Simulation summary

Formula	Case	Functional	Remark	Isotropic ²⁹Si hyperfine coupling a [MHz]	Axial ²⁹Si hyperfine coupling b (A∥ = a + 2b) [MHz]
silicon	Se-Pt pair (Se_Si–Pt_Si), charge +1, spin 1/2, about C1 symmetry, nucleus: Si with 4 Si at 2.35 to 2.36 Å, 3.87 Å from the atom with the most spin	DD-PBE0 on HSE06 geometries	sensitive to the k-mesh; rough, as it's sensitive to the k-mesh; the isotropic part lacks core polarization	-33.0	-4.76
4H-silicon carbide	F-Sc pair (F_i–Sc_Si), 4H polytype, charge -1, spin 1/2, on the quasi-cubic site of Si, about C1 symmetry, nucleus: Si with 4 C at 1.87 to 1.91 Å, 1.89 Å from the atom with the most spin	PBEsol on HSE06 geometries	this charge is never the stable one; the isotropic part lacks core polarization	17.5	0.51